Calculated properties

A bromine substitutional on oxygen in c-In<sub>2</sub>O<sub>3</sub> (total spin moment of 0 μB in the +3 charge state and 1 μB in the +2 charge state) was studied in DD-r2SCAN (remark: such values missed their lab check), where its effective phonon energy (charge +3, along the +3/+2 configuration coordinate) equals 35 meV, its relaxation energy (charge +2, from the geometry of charge +3) equals 2.23 eV, its Huang Rhys factor (charge +2, from the geometry of charge +3) equals 100, its effective phonon energy (charge +2, along the +3/+2 configuration coordinate) equals 21 meV and its emission width at 0 K (electron capture at charge +3) equals 0.51 eV.

A nitrogen monovacancy complexed with a carbon substitutional on silicon in beta-N<sub>4</sub>Si<sub>3</sub> (N site type: 3 × Si at mean 1.73 Å, spin polarization 1 μB at q = +2 and 0 μB at q = +1) was studied in r2SCAN (remark: one charge is never the lowest (negative U); one charge would lose its carrier to a band; such values missed their lab check), where its effective phonon energy (charge +2, along the +2/+1 configuration coordinate) equals 33 meV, its relaxation energy (charge +1, from the geometry of charge +2) equals 1.63 eV, its Huang Rhys factor (charge +1, from the geometry of charge +2) equals 32, its effective phonon energy (charge +1, along the +2/+1 configuration coordinate) equals 46 meV and its emission width at 0 K (electron capture at charge +2) equals 0.65 eV.